First-principles data

compound	space group	theory	remark	mixing energy relative to HfZr₂S₆ and HfTi₂S₆ in the C2/m structure [meV atom⁻¹]
TiZrHfS₆	Cm, no. 8	rVV10	doubtful: the cell and its end members may not have kept one structure	8.192